DFT results

When PdFeSb [P4/nmm, tetragonal] (90° spin-spiral state) is calculated with DFT (r2SCAN) (remark: doubtful), the energy relative to the FM-initialized state is 151.9 meV per Fe atom.
We ran MS0 on TlFe2Te3 [Cmcm, orthorhombic] (collinear uudd ordering) (remark: doubtful) and found that its energy relative to the FM-initialized state is -6.388 meV per Fe atom.
We ran DFT (r2SCAN) on TiFe4Ir [F-43m] (spins up-up-down-down) (remark: doubtful) and found that its energy relative to the FM-initialized state is 372.3 meV per Fe atom.
When AlFeRu2 [Fm-3m, cubic] (collinear uudd ordering) is calculated with DFT (r2SCAN) (remark: doubtful), the energy relative to the FM-initialized state is 119.2 meV per Fe atom.
We ran DFT-LDA on FeBi2 [I4/mcm] (spins up-up-down-down) (remark: doubtful) and found that its energy relative to the FM-initialized state is 110.5 meV per Fe atom.
When TaFe [Pm-3m] (spins tetrahedral) is calculated with hybrid DFT (HSE06) (remark: doubtful), the energy relative to the FM-initialized state is 145.1 meV per Fe atom.
When PdFeSe4 [C2/m, monoclinic] (uud state) is calculated with MS1 (remark: doubtful), the energy relative to the FM-initialized state is 28.04 meV per Fe atom.